DFT results

- BaZrS2F2 (P4mm): PBEsol crystal density 5.288 g/cm3, ⟨dNN⟩ 2.511 Å, lattice parameter a 3.761 Å, c-axis length 7.340 Å, Ba-site bond length averaged over the 9 nearest neighbours 2.911 Å